Calculated properties

HfPt$_{2}$O$_{6}$ [P$\bar{3}$1m, #162], (11$\bar{2}$0) face, d$_{slab}$ = 10.4 Å / r2SCAN / surface formation energy 2.00 J/m^2